r2SCAN+D4 gives krypton (Kr) [P6₃/mmc] a volume of 46.0 A^3/atom.
MACE-MPA-0 (machine-learned potential) gives ZrPt₃Ge₂Si₂ [Pm] a bulk modulus K of 125 GPa.
r2SCAN meta-GGA gives ScInPbCl₆ [P312] (+1% [0001] uniaxial strain) a calculated minimum direct band gap of 3.252 eV.
r2SCAN meta-GGA gives PbSi₆CGe₆ [R3m] a volume of 21.0 A^3/atom.
DFT (PBEsol) predicts that VCo2 [Immm] has a bulk modulus K of 241 GPa.
HSE06 hybrid DFT gives PbZn₂O₃ [Immm] a volume of 12.6 A^3/atom.
DFT-LDA gives silicon monosulfide (SiS) [Cmc2₁] (+1.5% [100] uniaxial strain) a strain energy of 2.361 meV/atom and a σ (uniaxial, tension positive) of 2.439 GPa.
DFT (PBEsol) predicts that Ga₂HfO₅ [Cmcm] has a median optical transition energy of 9.175 eV.
r2SCAN meta-GGA predicts that MgHg₂Zn₂Se₅ [R3m] has a C13 of 38.18 GPa, a C33 of 98.64 GPa, a C44 of 15.56 GPa, a Poisson's ratio (Voigt–Reuss–Hill average) of 0.348, a speed of sound (longitudinal, polycrystalline) of 3.605 km/s and a polycrystalline transverse sound velocity of 1.740 km/s.
HSE06 hybrid DFT predicts that HfZrCu₂Ga₂ [P6̄m2] (-0.5% [0001] uniaxial strain) has a near-Fermi-level density of states (DOS, window half-width ≈ 0.4 eV) of 0.513 states/eV per atom, a strain energy of 0.244 meV/atom and a σ (uniaxial, tension positive) of -0.474 GPa.
HSE06 hybrid DFT gives Mo₅Ge₃ [I4/mcm] (+2.25% shear deformation between [100] and [001]) a calculated E_gap of 0.00 eV. In the lab, unstrained Mo5Ge3 (I4/mcm) shows a band gap of 0 eV (metallic, no gap).
MACE-MPA-0 (machine-learned potential) gives zeta-FeZn₁₃ an E_f of -0.03 eV/atom.